Computed values

Calculations on LiMnN (Pmn21) (on the lattice of LiFeN) with DFT-r2SCAN yield a mean density of states in a window of roughly ±0.2 eV centred on E$_{F}$ of 0.262 states/eV per atom, a spin polarization near the Fermi level of 13.50 % and a largest atomic spin magnetic moment of 1.124 μ_B.